Simulation summary

* monoclinic VSbO₅ [No. 15], Sn_Sb, 1 of 4 replaced: LDA total magnetic moment per cell 1 μ_B, highest spin magnetic moment among all atomic sites 0.304 μ_B
* rhombohedral BiFeO₃, Rh_Bi, 1 of 8 replaced: r²SCAN+rVV10 total magnetic moment per cell 0.000 μ_B, highest spin magnetic moment among all atomic sites 3.878 μ_B
* Cs2MgCrH6 [P-3m1], neutral Cs vacancy, 30-atom cell: PBEsol+SOC total magnetic moment per cell 7 μ_B, highest spin magnetic moment among all atomic sites 2.242 μ_B, maximum absolute m_orb over all atomic sites 0.024 μ_B
* Cs2SnCl2I2 [I4/mmm], neutral Sn-on-I antisite, 35-atom cell: WC total magnetic moment per cell 3 μ_B, highest spin magnetic moment among all atomic sites 1.810 μ_B
* monoclinic CaOBr [No. 12], neutral V_Ca, 24-site supercell: LDA (remark: doubtful: the moment doesn't fit the electron count, so bands are partly filled on this k-mesh) total magnetic moment per cell 0.974 μ_B, highest spin magnetic moment among all atomic sites 0.203 μ_B
* tetragonal Rb₂MnF₅ [No. 123], Ge_Mn, 1 of 4 replaced: BEEF-vdW (remark: doubtful: the moment doesn't fit the electron count, so bands are partly filled on this k-mesh) total magnetic moment per cell 4.453 μ_B, highest spin magnetic moment among all atomic sites 4.169 μ_B
* cubic KYRuH₆ [No. 216], neutral Y_Ru, 72-site supercell: vdW-DF2 total magnetic moment per cell 0.999 μ_B, highest spin magnetic moment among all atomic sites 0.343 μ_B
* trigonal In₂Al₄As₃Sb₃ [No. 156], neutral V_In (next to 4 As), 48-site supercell: EV93 (remark: doubtful: the moment doesn't fit the electron count, so bands are partly filled on this k-mesh) total magnetic moment per cell 1.226 μ_B, highest spin magnetic moment among all atomic sites 0.285 μ_B